With r2SCAN+rVV10, we obtain for polar orthorhombic (Pca21) ZrO2 with Sc on 6.25% of the cation sites and compensating vacancies on 1.56% of the O sites ((001) film at -2% biaxial strain, one quasi-random Zr30Sc2O63 cell, single domain, axis 1 the long one and 3 along the polarization as counted from fluorite) (remark: not checked against measurements; functionals disagree widely) a piezoelectric stress coefficient e$_{33}$ of -0.76 C/m².

With DFT-LDA, we obtain for polar orthorhombic (Pca21) HfO2 with Be on 3.12% of the cation sites and compensating vacancies on 1.56% of the O sites ((111) film at 0% biaxial strain, one quasi-random Hf31BeO63 cell, single domain, axis 1 the long one and 3 along the polarization as counted from fluorite) (remark: not checked against measurements) a piezoelectric stress coefficient e$_{33}$ of -1.80 C/m², a piezoelectric stress coefficient e$_{31}$ of -1.23 C/m², a piezoelectric stress coefficient e$_{32}$ of -1.45 C/m², a piezoelectric stress coefficient e$_{15}$ of -0.09 C/m² and a piezoelectric stress coefficient e$_{24}$ of 0.64 C/m².

Calculations on wurtzite-type AlN with magnesium substituted on 25% and tantalum on 12.5% of the cation sites (zero external stress, random alloy modelled by one Al$_{30}$Mg$_{12}$Ta$_{6}$N$_{48}$ SQS, no domain walls) with r2SCAN meta-GGA (remark: not checked against measurements) yield a piezoelectric stress coefficient e$_{33}$ of 1.95 C/m², a piezoelectric stress coefficient e$_{31}$ of -0.53 C/m², a piezoelectric stress coefficient e$_{15}$ of -0.25 C/m² and an effective piezoelectric stress coefficient e$_{31}$,f of a clamped film of -1.44 C/m².

Calculations on polar Pca2₁ Hf$_{0.5}$Zr$_{0.5}$O$_{2}$ containing Y on 12.5% of cation sites together with compensating O-site vacancies on 3.12% of O sites ((111) film with ε$_{xx}$ = ε$_{yy}$ = 0% in the film plane, one quasirandom Hf$_{14}$Zr$_{14}$Y$_{4}$O$_{62}$ supercell, monodomain, index 1 for the long axis, index 3 for the polarization direction relative to fluorite) with DFT (PBEsol) (remark: not checked against measurements) yield a piezoelectric stress coefficient e$_{33}$ of -0.51 C/m², a piezoelectric stress coefficient e$_{31}$ of 0.20 C/m², a piezoelectric stress coefficient e$_{32}$ of -0.93 C/m², a piezoelectric stress coefficient e$_{15}$ of 0.25 C/m² and a piezoelectric stress coefficient e$_{24}$ of 0.79 C/m².